With DFT (r2SCAN), we obtain for orthorhombic NdFeO3 (remark: 4f moments left out) a highest magnetic moment on any atom of 3.80 μ_B, a magnetic polarization J of 0.00 T and an E(lowest non-FM order) − E(FM) of -298 meV per magnetic atom. Experimentally, it has an ordered moment of 4.6 μB (orthorhombic perovskite, for Fe, neutron diffraction) and a saturation magnetisation of 0.0062 T (orthoferrite, weak net moment).